First-principles data

Crystal	Symmetry	Case	Method	Remark	Result
single Si adatom on clean InAs(110)	-	-	transition-state theory on rev-vdW-DF2 with r2SCAN+rVV10's prefactor	the same calculation in r2SCAN+rVV10 missed its lab check on barriers; the adatom is metastable, as it's lower once it enters or rearranges the surface	single-path hopping rate in the second most favorable direction at 25 °C 0.054 s⁻¹; single-path hopping rate in the second most favorable direction at 100 °C 43 s⁻¹; single-path hopping rate in the second most favorable direction at 250 °C 86000 s⁻¹; single-path hopping rate in the second most favorable direction at 400 °C 5.9e+06 s⁻¹
bare Cu(110)	-	ordered monolayer of the thiol C8H18S (R-SH → RS* + ½ H2, R = octyl), 4.46 molecules per nm², 2 per cell	rev-vdW-DF2	this kind of calculation missed its lab check; without the metal adatoms that real thiolates bind; such changes were mostly too negative; a thicker slab binds a little more weakly	work function change upon coating -0.65 eV
α-cristobalite SiO2(101) with a single-silanol density of 4.9 nm⁻²	-	band of the antisymmetric N-C stretch of CH3 bonded to N (mixed with the rock of CH3 bonded to N; the higher in wavenumber of 2 such; 2 modes per cell) at the reacting site after the step O-Mo(NMe2)3* → O-MoH(NMe2)2* + MeN=CH2 (earlier: Mo(NMe2)4 binds at O-H and loses NMe2 as HNMe2), A_cell = 1.6 nm²	r2SCAN+rVV10	not checked against measurements; the product may have lower forms	infrared intensity I_⊥ (per cell, field perpendicular to the surface plane) 19 km/mol
clean CoSi2(111) with the surface stacking sequence Si/Co/Si	-	O atom (bonded to C and Ti) of intact adsorbed Ti(OMe)4, coverage 0.91 × 10¹⁴ cm⁻²	r2SCAN on r2SCAN+rVV10 geometries	the hole is probably overscreened in this small cell	Bader charge on core-ionised O, counting the hole's positive charge -0.70 e; gain in QTAIM electron population of the adsorbate due to the core hole (exaggerates the charge transfer) 0.75
In-Ga-Zn oxide (amorphous, 3:2:1 metal atomic ratio)	-	O atom (bonded to 2 In and 1 Ga at 1.86 to 2.09 Å), non-defective cell, melt-quench realization 6	LAK on r2SCAN geometries	such values missed their lab check; a learned potential made the glass	nuclear quadrupole coupling constant C_Q of ¹⁷O 4.36 MHz
scission of SiH3N(CH3)2* into N(CH3)2* and SiH3* on Si-terminated TiSi2 (111) in the C54 structure, precovered with 8.8 CH3 per nm²	-	lateral cell area: 1.36 nm²	harmonic transition-state theory on RPBE//rev-vdW-DF2	the surface itself rearranges; an adsorbed state may be short-lived; it may split as it lands; the barrier may be far too high, as the path may not begin at the reactant's lowest pose; the layer rearranges into a higher form than its reference, and a lower one may exist; may include a further rebuilding of the surface; the barrier may be far too high, as the top wasn't joined to the reactant; no saddle, as the path falls straight to the products; may be too fast, as any rise to the separated fragments isn't counted; the reactant is unbound in this method, so this means little	log10 of the forward rate coefficient in s⁻¹ at 200 °C -30.2; log10 of the forward rate coefficient in s⁻¹ at 300 °C -23.3; log10 of the forward rate coefficient in s⁻¹ at 400 °C -18.5
beta-Ga2O3	C2/m, no. 12	Mg–Ga complex (Mg(Ga)–Ga(i)), charge +1, spin 1/2, on the Ga site with 6 O at a mean 2.00 Å, about C1 symmetry, nucleus: O with 3 Ga at 1.85 to 1.97 Å, 2.94 Å from the atom with the most spin	HSE06 hybrid DFT	this charge is never the stable one	principal component of A(¹⁷O) with the smallest absolute value -73.0 MHz; intermediate-magnitude principal value of the ¹⁷O hyperfine tensor -73.2 MHz; largest-magnitude principal value of the ¹⁷O hyperfine tensor -111 MHz; core-polarisation term of the isotropic ¹⁷O HFCC 9.05 MHz
AlOs	Pm-3m, no. 221	Sn diffusing by the vacancy mechanism, Os-site substitutional–vacancy pair, vacancy also on the Os site	RPBE on r2SCAN geometries	not checked against measurements	impurity–vacancy binding energy (positive if attractive) 0.24 eV
cubic Y2O3	Ia-3	Cu on Y's site, charge +1, spin 1/2, on the Y site with 6 O at a mean 2.28 Å, about C1 symmetry, nucleus: Y with 6 O at 2.20 to 2.29 Å, 2.27 Å from the atom with the most spin	PBEsol on HSE06 geometries	hardly checked against measurements for such a metal; the isotropic part lacks core polarization	isotropic hyperfine constant a of yttrium-89 6.90 MHz; Y-89 axial HFCC b (A∥ = a_iso + 2b) 0.00 MHz
sinoite (Si2N2O)	-	Al–F complex (Al(Si)–F(O)), charge -1, spin 1/2, about C1 symmetry, nucleus: Si with 1 O at 1.63 Å and 3 N at 1.71 to 1.73 Å, 3.1 Å from the atom with the most spin	HSE06 hybrid DFT	this charge is never the stable one	N↑ − N↓ in the atom's Voronoi cell 0.015 electrons; N_s↑ − N_s↓ in the atom's PAW sphere 0.004 electrons; N_p↑ − N_p↓ in the atom's PAW sphere 0.006 electrons; d-projected spin magnetization within the atom's PAW sphere 0.003 electrons
O vacancy near the o-Hf0.5Zr0.5O2(100)/a-Al2O3 interface	-	0.7 Å deep in a-Al2O3, measured from interface 1	HSE06 hybrid DFT	one site in one model; shallow levels aren't counted; a lower structure may be missing	stable charge state (E_F at VBM of orthorhombic Hf0.5Zr0.5O2) 2 e; stable charge state (E_F at CBM of orthorhombic Hf0.5Zr0.5O2) 0.00 e
Ru(0001)-(2×2) with 0.25 ML of O in hcp sites	-	C atom (in a molecule with no bond to the surface; bonded to 3 H and Si; 3.2 Å above the adsorbate-free surface's top heavy atom; one of 2 alike) of intact adsorbed SiMe3(OMe), coverage 0.99 × 10¹⁴ cm⁻²	r2SCAN on r2SCAN+rVV10 geometries	the hole is probably overscreened in this small cell	Bader charge on core-ionised C, counting the hole's positive charge -1.38 e; gain in QTAIM electron population of the adsorbate due to the core hole (exaggerates the charge transfer) 0.30